Simulation summary

| Formula | Space group | Case | Theory | Result |
|---|---|---|---|---|
| Se8SnTa2Zr | P2/m | -2% uniaxial deformation along [010] | r2SCAN+rVV10 | longest distance from Zr to its first shell of neighbours 2.691 Å; mean transverse strain 0.419 % |
| Al2BaO6Zr | P2_1/c | biaxially strained by -2.4% in the (001) plane | DFT (r2SCAN) | longest distance from Zr to its first shell of neighbours 2.304 Å; strain normal to the (001) plane 2.333 % |
| BSb2Ti2Zr4 | Amm2 | biaxially strained by +1% in the (100) plane | DFT (r2SCAN) | longest distance from Zr to its first shell of neighbours 3.109 Å; strain normal to the (100) plane -0.942 % |
| C7Ta6Zr | C2/m | biaxially strained by +1% in the (001) plane | DFT (r2SCAN) | longest distance from Zr to its first shell of neighbours 2.313 Å; strain normal to the (001) plane -0.609 % |
| strontium zirconate (SrZrO3) | Cmcm | at p = 7.5 GPa | DFT (r2SCAN) | longest distance from Zr to its first shell of neighbours 2.075 Å; change in volume -4.197 % |